Computed values

[r2SCAN meta-GGA] Yb4Hf3O12 in P-1: mean Bader charge (Yb) = 2.16 e, mean Bader charge (Hf) = 2.70 e, mean Bader charge (O) = -1.40 e
[r2SCAN+U] orthorhombic MnLuLiO3 in #63: mean Bader charge (Li) = 0.89 e, mean Bader charge (Lu) = 2.16 e, mean Bader charge (Mn) = 1.34 e, mean Bader charge (O) = -1.47 e
[r2SCAN meta-GGA] TiV2Se4 in Fdd2: mean Bader charge (Ti) = 1.65 e, mean Bader charge (V) = 1.27 e, mean Bader charge (Se) = -1.05 e
[r2SCAN meta-GGA] cubic Cr4HgCuS8 in #216: mean Bader charge (Cu) = 0.65 e, mean Bader charge (Hg) = 0.61 e, mean Bader charge (Cr) = 1.41 e, mean Bader charge (S) = -0.86 e
[r2SCAN meta-GGA] GaZrS in P4/nmm: mean Bader charge (Ga) = -0.51 e, mean Bader charge (Zr) = 1.77 e, mean Bader charge (S) = -1.25 e
[r2SCAN+U] monoclinic TiMn7Ca4Sr4O24 in #8: mean Bader charge (Sr) = 1.61 e, mean Bader charge (Ca) = 1.62 e, mean Bader charge (Mn) = 2.02 e, mean Bader charge (Ti) = 2.36 e, mean Bader charge (O) = -1.23 e
[r2SCAN meta-GGA] hexagonal Sn2Ba in #194: mean Bader charge (Ba) = 1.24 e, mean Bader charge (Sn) = -0.62 e
[r2SCAN+rVV10] monoclinic C9H6IN in #14: mean Bader charge (C) = 0.08 e, mean Bader charge (H) = 0.07 e, mean Bader charge (N) = -1.30 e, mean Bader charge (I) = 0.18 e